PBEsol gives PtPdSi (space group C2/m, no. 12) a lattice constant a of 7.061 Å, a b of 3.940 Å and a unit cell dimension c of 7.082 Å.
r2SCAN gives Ir_Ru (next to 8 Ru and 4 Ta) in TaNbRu6 (space group P4/mmm, no. 123) (1 out of 24) a substitution energy E_sub of -0.85 eV.
PBEsol predicts that Bi_Ge (site 2 of 3) in GeSi3 (space group R3, no. 146) (1 out of 6) has a substitution energy E_sub of 1.37 eV.
PBE gives HfSiN2O (space group Cm, no. 8) a CBM effective mass of 1.10 m₀.
PET-MAD-S 1.6 (machine-learned potential) predicts that L10 AgPd has a compression modulus of 123 GPa.
PBEsol predicts that TaNbC2 (space group R-3m, no. 166) has a near-Fermi-level density of states (DOS, window half-width ≈ 0.4 eV) of 0.336 states/eV per atom.
PBE predicts that TiW (space group Cmmm) has a near-Fermi-level density of states (DOS, window half-width ≈ 0.2 eV) of 1.347 states/eV per atom and a mean Fermi velocity ⟨vF⟩ of 4.130 10⁵ m/s.
PBE+D3(BJ) predicts that a sheet of HfZrVTe6 (space group Cm) (1 layer) has a cleavage energy of 0.55 J/m2.
BLYP gives neutral Ge_Si in Si4GeC3 (space group P-43m, no. 215) (simulation box of 32 atoms) a near-Fermi-level density of states (DOS, window half-width ≈ 0.4 eV) of 0.096 states/eV per atom.
PET-OMat-S (machine-learned potential) gives MoSi3C4 (space group P-43m, no. 215) (remark: not the ground state) a shear sound speed (polycrystalline) of 4.907 km s⁻¹ and an elastic Debye temperature θD of 726.4 K.
PBE gives In2AsP (space group P-4m2, no. 115) a mass density of 4.969 g cm⁻³, an average distance from each atom to its closest neighbor of 2.616 Å, a mean interatomic distance between phosphorus and its 4 nearest neighbouring atoms of 2.601 Å and a mean interatomic distance between arsenic and its 4 nearest neighbouring atoms of 2.661 Å.
PBE+D3 gives the K6Cl5Br(110) surface (space group P2/m, no. 10) (7.9 Å thick film) an ionization potential (IP) of 5.18 eV.
WC predicts that the (110) facet of orthorhombic tridymite (silicon dioxide) (space group C2221, no. 20) (13.1 Å thick film) (remark: doubtful: it includes the strain energy of another functional's geometry) has a surface formation energy of 1.80 J/m2. Experimentally, SiO2 (phase not stated) has a mean surface energy of 0.3 J/m².
HSE06@PBE predicts that YInGa2Al2N6 (space group P1, no. 1) has a calculated band gap of 3.15 eV.
PBEsol predicts that neutral V_Cu in θ-CuGa2 (space group P4/mmm, no. 123) (simulation box of 24 atoms) has a mean outward relaxation of the nearest neighbours around the defect of -0.060 Å and a largest displacement of a host atom of 0.115 Å.
PBEsol gives AgCuAu3Sn3 (space group Pm) a near-Fermi-level density of states (DOS, window half-width ≈ 0.4 eV) of 0.420 states/eV per atom.